Calculated properties

Formula & Symmetry & Case & Functional & Isotropic ¹⁴N hyperfine coupling a [MHz] & Axial ¹⁴N hyperfine coupling b (A∥ = a + 2b) [MHz] & Quadrupole coupling eQVzz/h of ¹⁴N [MHz] & Net spin on the atom (in its Voronoi cell) [electrons] \\
\hline
beta-Si3N4 & P63/m & Mg on Si's site next to O on N's site, charge +1, spin 1, on the N site with 3 Si at a mean 1.74 Å, about C1 symmetry, nucleus: N with 3 Si at 1.74 to 1.77 Å, 2.84 Å from the atom with the most spin & DD-PBE0 on HSE06 geometries & 3.42 & 2.76 & -1.37 & 0.096 \\